First-principles data

According to r2SCAN ΔSCF, the complex formed by F replacing C and Ga replacing Si (FC–GaSi) in 4H-SiC (space group P6_3mc, no. 186) (4H polytype, charge 0, on the Si site with 4 C at 1.89 to 1.90 Å and the C site with 4 Si at 1.89 Å, atom: Ga with 3 C at 1.94 to 1.95 Å and 1 F at 2.07 Å, part of the defect) (remark: such values missed their lab check, which had only other elements) has a Ga 2p core-level shift with respect to Ga_Si in the -1 charge state of 1.27 eV, an initial-state contribution to the Ga 2p core-level shift relative to substitutional Ga on the Si site in charge state -1 of 1.19 eV and a final-state component of the Ga 2p CLS (vs. Ga_Si with q = -1) of 0.08 eV. According to DFT-r2SCAN, Ca diffusion by exchange with a vacancy in W (space group Pm-3n, no. 223) (W-site substitutional–vacancy pair, vacancy also on the W site) (remark: not checked against measurements) has a migration energy along [010] of 4.23 eV, an upper bound on the migration barrier for three-dimensional diffusion of 4.85 eV, an energy of the highest solute–vacancy exchange transition state above the lowest-energy solute–vacancy pair of 3.77 eV and an impurity–vacancy binding energy (positive if attractive) of 2.07 eV. According to r2SCAN ΔSCF on r2SCAN+rVV10 geometries, an N atom (in C6H18N3Ti; bonded to 2 C and Ti, and to Ni of the surface) of the adsorbed product of the step Ti(NMe2)4 → Ti(NMe2)3* + NMe2* on clean Ni(111) surface (adsorbate coverage of 1.20 per nm²) (remark: its lab check passed, but had no case like this; the product may have lower forms) has a N 1s binding energy (referenced to the Fermi level, calibrated to one measured line) of 398.36 eV. According to transition-state theory on r2SCAN+rVV10, the reaction Ti-O + H2 → Ti-H + H-O of one molecule with one Ti-O bond in amorphous phase of SrTiO3 (single representative site, bond length 1.74 Å, nearest neighbors 5 O for the attacked Ti and 1 Ti and 3 Sr for the leaving O, whose other bonds lie at 111°, 127° and 142° to the breaking bond) (remark: not checked against measurements; a learned potential made the glass; other bonds change too; may be several orders of magnitude too high; the search is unsure in glasses with a metal; reducing the cations instead may be far more favourable; the attacked bond doesn't fully break; no tunnelling or back reaction) has a decadic logarithm of the rate in s⁻¹, normalised per bond, with the dissolved molecules in equilibrium with 1 bar of gas at 25 °C of -21.0. At the r2SCAN+rVV10 level, CoCp(CO)2 adsorbed on Ge(100)-(2×1), with one OH and one H on each dimer, and every OH on the same side of the row (coverage 0.78 per nm², reacted: CoC7H6O3 (with OH from the surface, on Ge)) (remark: not checked against measurements; other products may be lower) shows a reaction energy for chemisorption from the gas, with reaction at the surface (negative = exothermic) of -1.01 eV. At the r2SCAN+rVV10//rev-vdW-DF2 level, the elementary step HCOOH* → COOH* + H* on F-covered Rh(111) with 9.9 preadsorbed F atoms per nm² (simulation cell of 1.01 nm² in the surface plane) (remark: the same calculation in rev-vdW-DF2 missed its lab check on clean surfaces' barriers; the barrier may be too high, as the path starts above the reactants' lowest state; the slab's lower magnetic state isn't used; the clean surface's value is doubtful) shows a transition-state destabilization relative to the clean surface, both energies referenced to the gas (positive = less stable) of -0.06 eV. At the r2SCAN on HSE06 geometries level, the complex formed by B replacing Si and an O vacancy (BSi–VO) in HfSiO4 (space group I4_1/amd, no. 141) (charge 0, spin 1/2, about Cs symmetry, nucleus: Si with 4 O at 1.62 to 1.63 Å, 3.6 Å from the atom with the most spin) shows a local spin population from Voronoi analysis of 0.003 electrons. According to r2SCAN with half a core hole, an O atom (of a hydroxyl; neighbours Ga at 1.88 Å (which has 4 O), Zn at 1.98 Å (4 O); H at 1.037 Å; 1.04 Å from the defect) at interstitial H (charge +1; as a hydroxyl; nearest metals Ga at 2.3 Å, Zn at 2.4 Å, Ga at 2.4 Å, Ga at 2.6 Å and Zn at 2.7 Å) in amorphous GaZnO_x (Ga/Zn = 1/2) (1 eV smearing, energy calibration from the experimental ZnO peak position) (remark: not checked against measurements; a learned potential made the glass) has an O K-edge absorption cross section at the 1st of 2 peaks of 0.96 Mb and a σ_peak (O K-edge, 2nd of 2 peaks) of 1.41 Mb. According to DFT-r2SCAN, an O atom (bonded to 4 In; 2.79 Å from the defect) at an O vacancy (charge 0; the missing O was bonded to 4 In; nearest metals In at 1.6 Å, In at 1.9 Å, In at 2.0 Å, In at 2.7 Å and In at 3.6 Å) in amorphous oxide with a metal composition of In:Ga:Zn = 4:1:1 (remark: such values missed their lab check; a learned potential made the glass) has a ¹⁷O quadrupolar coupling constant C_Q of -2.83 MHz and an electric-field-gradient (EFG) asymmetry η of 0.52. According to rev-vdW-DF2, Si3H8_ad → SiH3SiH2_ad + SiH3_ad on Ni-precovered NiSi2(111) (Si-term., 15.6 Ni_ad/nm²) (simulation cell of 1.15 nm² in the surface plane) (remark: this method missed its lab check on clean surfaces' barriers; the barrier may be far too high, as the path may not begin at the reactant's lowest pose; the saddle is mainly another motion than the bond's breaking) has an Ea of the reverse step, with the products adsorbed apart as the reference of 1.75 eV and an ETS relative to the gas-phase reactant of -2.57 eV. According to DD-r2SCAN, interstitial W (W_i) in baddeleyite-type HfO2 (total magnetization (μB): 1 for q = +3, 0 for q = +2) (remark: the host also self-traps holes; from an extrapolated curve; such barriers missed their lab check, and real ones can be far lower) has a ΔEb for hole capture, q = +2 (classical, from potential energy curves along the configuration coordinate) of 2.14 eV. According to DFT-r2SCAN, a Ga atom (bonded to 4 O; 2.47 Å from the defect) at interstitial H (charge +1; as a hydroxyl; nearest metals Ga at 2.4 Å, Ga at 2.5 Å, In at 2.5 Å, Ga at 2.7 Å and Ga at 3.3 Å) in amorphous InGaO_x (In/Ga = 1/5) (remark: not checked against measurements; a learned potential made the glass; without the cell's charged background, about 0.2 eV higher per unit of positive charge; with the core hole its sign may differ) has an initial-state ΔBE(Ga 1s) vs. the Ga mean in the defect-free film of -0.14 eV and a defect-induced initial-state shift in the Ga 1s binding energy of the same atom of 0.18 eV. According to r2SCAN+rVV10//rev-vdW-DF2, the reaction (Cp)* → cyclo[CCHCHCHCH]* + H* on Cu(111) (remark: not checked against measurements) has a reaction energy E_rxn, non-interacting separate adsorbates of 1.08 eV. At the r2SCAN + transition-state theory level, H interstitial in amorphous Ga-Zn-O (Ga:Zn = 1:5) (150-atom supercell, sample 2) (remark: a learned potential made the glass; not checked against measurements) shows a H/D diffusivity ratio, DH/DD, at 100 °C of 2.9 and a H/D diffusivity ratio, DH/DD, at 200 °C of 2.2. At the HSE06 ΔSCF level, an O atom (bonded to 3 Al at 1.78 to 1.89 Å; 3.0 Å from the defect's centre; 3.1 Å into the amorphous Al2O3 from the interface) at an O vacancy with added 2 H (charge 0; 1.3 Å into the amorphous Al2O3 from the interface) in a stack of amorphous Al2O3 film on amorphous SiO2 (remark: atoms' shifts narrowly missed their lab check; one small model of the interface) shows an O 1s CLS vs. the same atom with the defect absent of 0.01 eV. According to r2SCAN+rVV10, polar orthorhombic (Pca21) Hf0.5Zr0.5O2 with Sc on 12.5% of the cation sites and compensating vacancies on 3.12% of the O sites ((111) film at 0% biaxial strain, one quasi-random Hf14Zr14Sc4O62 cell, uniform polarization reversal with the polar and spacer layers swapping roles) (remark: not checked against measurements) has a switching barrier Eb of 39.3 meV per formula unit, an energy difference between the reversed and initial states at fixed dopant positions of 27.9 meV per formula unit, a switched charge density along c divided by two (Ps) of 40.8 μC cm⁻² and an out-of-plane spontaneous polarisation of 23.7 μC cm⁻².